First-principles data

process MoO(NH)Cl2(a) → MoO(HCl)NCl(a) on a β-Mo2N(001) slab terminated by Mo/N
functional: harmonic transition-state theory on RPBE//rev-vdW-DF2
remark: a bond is so stretched that an adsorbate may be little more than its pieces
300 °C reverse rate constant, log10(k/s⁻¹): 13.1

O2_ads → 2 O_ads on Ru(0001) (C2H5 precoverage = 2.9 nm⁻²), in-plane cell area 1.02 nm²
functional: harmonic transition-state theory on rev-vdW-DF2
remark: this method missed its lab check on clean surfaces' barriers; the layer rearranges into a higher form than its reference, and a lower one may exist; the search may have missed a lower arrangement of the layer; no saddle, as the path falls straight to the products
base-10 logarithm of the per-site reverse rate constant in s⁻¹ at 300 °C and unit coverages: -21.1

CH3NH2(a) → CH3NH(a) + H(a) on the Si-terminated (10-12) face of NbSi2
functional: harmonic transition-state theory on RPBE//rev-vdW-DF2
base-10 logarithm of the per-site reverse rate constant in s⁻¹ at 300 °C and unit coverages: -0.3
log10 of the reactive sticking coefficient at 300 °C: -7.6

the reaction Al(CH3)2* → Al(CH3)* + CH3* on Al/Ni-terminated NiAl(110) precovered with 6.4 CH per nm², 0.94 nm² cell
functional: harmonic transition-state theory on rev-vdW-DF2
remark: this method missed its lab check on clean surfaces' barriers; the layer rearranges into a lower form than its reference; the layer has a lower arrangement that the search missed
base-10 logarithm of the per-site reverse rate constant in s⁻¹ at 300 °C and unit coverages: 11.2

surface step Si3H8(ads) → SiH3SiHSiH3(ads) + H(ads) on CsCl-structured RuSi(110) with mixed Ru/Si termination
functional: harmonic transition-state theory on RPBE//rev-vdW-DF2
remark: a bond is so stretched that an adsorbate may be little more than its pieces; the surface itself rearranges; it probably has a faster way to split
base-10 logarithm of the per-site reverse rate constant in s⁻¹ at 300 °C and unit coverages: 8.4

surface reaction Ta(NH2)Br4(ads) → Ta(HBr)(NH)Br3(ads) on N-terminated ε-TaN(10-11)
functional: harmonic transition-state theory on optB88-vdW//rev-vdW-DF2
remark: the same calculation in rev-vdW-DF2 missed its lab check on barriers; only an estimate, as no saddle converged; a reactant or product has no intact minimum
300 °C reverse rate constant, log10(k/s⁻¹): 8.7

the reaction OH* → H* + O* on Si-terminated TaSi2(10-12)
functional: harmonic transition-state theory on r2SCAN+rVV10//rev-vdW-DF2
remark: the same calculation in rev-vdW-DF2 missed its lab check on barriers; the surface itself rearranges
base-10 logarithm of the per-site reverse rate constant in s⁻¹ at 300 °C and unit coverages: -0.5

reaction TiCp2* → Ti(Cp)* + (Cp)* on Si-terminated C54-TiSi2(111)
functional: harmonic transition-state theory on rev-vdW-DF2
remark: this method missed its lab check on barriers; the surface itself rearranges; DFT didn't follow the whole path
base-10 logarithm of the per-site reverse rate constant in s⁻¹ at 300 °C and unit coverages: -1.2

the reaction cyclo[C(CH3)(NCH3)N(CH3)SiH]* → cyclo[C(CH3)(NCH3)N(CH3)Si]* + H* on Ir(111)
functional: harmonic transition-state theory on RPBE//rev-vdW-DF2
base-10 logarithm of the per-site reverse rate constant in s⁻¹ at 300 °C and unit coverages: 3.3

reaction cyclo[CH(Si)CHCHCHCH]* → (Cp)* + Si* on Si-terminated tetragonal MoSi2(112)
functional: harmonic transition-state theory on optB88-vdW//rev-vdW-DF2
remark: the same calculation in rev-vdW-DF2 missed its lab check on barriers; the surface itself rearranges
base-10 logarithm of the per-site reverse rate constant in s⁻¹ at 300 °C and unit coverages: 9.5

reaction MoF5* + SiH3* → MoF4* + SiH3F* on the Si-terminated Mo3Si(110) surface
functional: harmonic transition-state theory on RPBE//rev-vdW-DF2
remark: a bond is so stretched that an adsorbate may be little more than its pieces
base-10 logarithm of the per-site reverse rate constant in s⁻¹ at 300 °C and unit coverages: -3.4

reaction AlCpI2* → AlCpI* + I* on Al-terminated θ-CuAl2(001)
functional: harmonic transition-state theory on r2SCAN+rVV10//rev-vdW-DF2
remark: the same calculation in rev-vdW-DF2 missed its lab check on barriers
base-10 logarithm of the per-site reverse rate constant in s⁻¹ at 300 °C and unit coverages: 11.0
log10 of the reactive sticking coefficient at 300 °C: 0.0

BCl2(ads) → BCl(ads) + Cl(ads) on the Mo(321) surface
functional: harmonic transition-state theory on RPBE//rev-vdW-DF2
remark: no saddle, as the path falls straight to the products; a reactant or product has no intact minimum
base-10 logarithm of the per-site reverse rate constant in s⁻¹ at 300 °C and unit coverages: -5.6

Al(CH3CH(CH2)CH3)3Cl* + Rh(PF3)2* → Al(CH3CH(CH2)CH3)2Cl* + Rh(CH3CH(CH2)CH3)(PF3)2* on the Al/Rh-terminated RhAl(110) surface
functional: harmonic transition-state theory on rev-vdW-DF2
remark: this method missed its lab check on barriers; an adsorbate has partly split
base-10 logarithm of the per-site reverse rate constant in s⁻¹ at 300 °C and unit coverages: -2.2

the reaction CN* → C* + N* on Co/Si-terminated CoSi(100)
functional: harmonic transition-state theory on RPBE//rev-vdW-DF2
remark: the surface itself rearranges
base-10 logarithm of the per-site reverse rate constant in s⁻¹ at 300 °C and unit coverages: 4.3

the reaction AlHI* → AlI* + H* on Cu(111)
functional: harmonic transition-state theory on r2SCAN+rVV10//rev-vdW-DF2
remark: the same calculation in rev-vdW-DF2 missed its lab check on barriers
base-10 logarithm of the per-site reverse rate constant in s⁻¹ at 300 °C and unit coverages: 10.6

reaction Ni(iPr-dad)2* → Ni(CH3CH(CH3)NCHCHNC(CH3)CH3)(iPr-dad)* + H* on Ni/Si-terminated NiSi(111) precovered with 13.0 Si per nm², 1.54 nm² cell, iPr-dad: 1,4-diisopropyl-1,4-diazabutadiene
functional: harmonic transition-state theory on optB88-vdW//rev-vdW-DF2
remark: the same calculation in rev-vdW-DF2 missed its lab check on clean surfaces' barriers; the surface itself rearranges; the search may have missed a lower arrangement of the layer
base-10 logarithm of the per-site reverse rate constant in s⁻¹ at 300 °C and unit coverages: -8.8

CH3N* -> CH2N* + H* on PtSi(011) with Si termination, in the b < a < c setting
functional: harmonic transition-state theory on optB88-vdW//rev-vdW-DF2
remark: the same calculation in rev-vdW-DF2 missed its lab check on barriers
base-10 logarithm of the per-site reverse rate constant in s⁻¹ at 300 °C and unit coverages: 4.1

CoH(PF3)2(ads) → Co(PF3)2(ads) + H(ads) on the Co(0001) surface
functional: harmonic transition-state theory on optB88-vdW//rev-vdW-DF2
remark: the same calculation in rev-vdW-DF2 missed its lab check on barriers; a bond is so stretched that an adsorbate may be little more than its pieces; a ligand is bound by another atom than usual
base-10 logarithm of the per-site reverse rate constant in s⁻¹ at 300 °C and unit coverages: 7.5

*SiClI2 → *SiI2 + *Cl on the Co/Si-terminated CoSi2(110) facet
functional: harmonic transition-state theory on r2SCAN+rVV10//rev-vdW-DF2
remark: the same calculation in rev-vdW-DF2 missed its lab check on barriers; an adsorbate has partly split
base-10 logarithm of the per-site reverse rate constant in s⁻¹ at 300 °C and unit coverages: 8.4

Al(C2H5)3Cl* dissociation into Al(C2H5)2Cl* and C2H5* on the Al/Ir-terminated IrAl(110) surface
functional: harmonic transition-state theory on rev-vdW-DF2
remark: this method missed its lab check on barriers; the barrier may be far too high, as the path may not begin at the reactant's lowest pose; the path may not begin at the reactant's pose; no saddle was found on the path
base-10 logarithm of the per-site reverse rate constant in s⁻¹ at 300 °C and unit coverages: 1.3

the reaction SiH3SiH2SiH2* → SiH3SiH2* + SiH2* on Si-terminated MnP-type RhSi(011) (axes b < a < c)
functional: harmonic transition-state theory on optB88-vdW//rev-vdW-DF2
remark: the same calculation in rev-vdW-DF2 missed its lab check on barriers; an adsorbate has partly split; the saddle has no imaginary mode on a rigid slab
base-10 logarithm of the per-site reverse rate constant in s⁻¹ at 300 °C and unit coverages: 3.1

step HF* + O* → OH* + F* on the (211) facet of Rh
functional: harmonic transition-state theory on RPBE//rev-vdW-DF2
base-10 logarithm of the per-site reverse rate constant in s⁻¹ at 300 °C and unit coverages: 6.8

elementary step Si2Cl6* → SiCl2SiCl3* + Cl* on the Ni-terminated (100) surface of δ-Ni2Si (axes b < a < c)
functional: harmonic transition-state theory on optB88-vdW//rev-vdW-DF2
remark: the same calculation in rev-vdW-DF2 missed its lab check on barriers; a pose with a barely broken bond is lower; the saddle is mainly another motion than the bond's breaking
base-10 logarithm of the per-site reverse rate constant in s⁻¹ at 300 °C and unit coverages: -3.1

the reaction CH3CCH* → CH2CCH* + H* on Al-terminated RuAl(100)
functional: harmonic transition-state theory on rev-vdW-DF2
remark: this method missed its lab check on barriers
base-10 logarithm of the per-site reverse rate constant in s⁻¹ at 300 °C and unit coverages: 1.6
log10 of the reactive sticking coefficient at 300 °C: -1.7

Langmuir–Hinshelwood step WF6* + BH2* → WF5* + BH2F* on W(110)
functional: harmonic transition-state theory on r2SCAN+rVV10//rev-vdW-DF2
remark: the same calculation in rev-vdW-DF2 missed its lab check on barriers; the path may rise further; only an estimate, as no saddle converged; further bonds break past the saddle
base-10 logarithm of the per-site reverse rate constant in s⁻¹ at 300 °C and unit coverages: -6.1

Al(CH3CH(CH2)CH3)2I* → Al(CH3CH(CH2)CH3)2* + I* on the Al/Sc-terminated Al3Sc(111) surface
functional: harmonic transition-state theory on rev-vdW-DF2
remark: this method missed its lab check on barriers
base-10 logarithm of the per-site reverse rate constant in s⁻¹ at 300 °C and unit coverages: 9.9
log10 of the reactive sticking coefficient at 300 °C: 0.0

the reaction Hf(NH2)Cl2* → Hf(NH2)Cl* + Cl* on Hf/N-terminated HfN(100)
functional: harmonic transition-state theory on RPBE//rev-vdW-DF2
remark: the program warned about an electronic state
base-10 logarithm of the per-site reverse rate constant in s⁻¹ at 300 °C and unit coverages: 7.5

Cl loss from adsorbed SiCl3N(C(CH3)(NCH(CH3)2))(CH(CH3)2) to give SiCl2N(C(CH3)(NCH(CH3)2))(CH(CH3)2)* and Cl* on the Si termination of NiSi2(111)
functional: harmonic transition-state theory on rev-vdW-DF2
remark: this method missed its lab check on barriers; the saddle is mainly another motion than the bond's breaking
base-10 logarithm of the per-site reverse rate constant in s⁻¹ at 300 °C and unit coverages: -3.9
log10 of the reactive sticking coefficient at 300 °C: -9.9